Computed values

Calculations on Si(CH3)2(N(CH3)2) adsorbed on the W (110) facet with RPBE//rev-vdW-DF2 (remark: the same calculation in rev-vdW-DF2 missed its lab check) yield a formation energy (against CH4(g), NH3(g), SiH4(g) and H2(g)) of 2.05 eV.